With PBEsol on HSE06 geometries, we obtain for a Si dangling bond (backed by three Si, a centre of the Pb family) (charge +1; 1.1 Å into the Si from the interface; nearest its centre are Si at 0.0 Å, Si at 2.3 Å and Si at 2.3 Å) in a stack of SiO2 on (110) silicon (remark: atoms' shifts narrowly missed their lab check; one small model of the interface) a Si 2p ΔBE due to the defect (initial state, single atom, r = 0.0 Å from the defect centre) of 1.38 eV, a defect-induced Si 2p core-level binding energy shift (initial-state approximation, mean of 3 atoms at 2.3 Å from the defect centre) of 0.56 eV, a defect-induced O 1s core-level binding energy shift (initial-state approximation, mean of 2 atoms at 3.3 Å from the defect centre) of 0.44 eV, an O 1s ΔBE due to the defect (initial state, single atom, r = 3.4 Å from the defect centre) of 0.41 eV, a defect-induced Si 2p core-level binding energy shift (initial-state approximation, mean of 2 atoms at 3.5 Å from the defect centre, lower-valued of 2 groups there) of 0.41 eV and a defect-induced Si 2p BE shift without final-state effects (one atom 3.5 Å from the defect center, higher signed value of the 2 site types there) of 0.47 eV.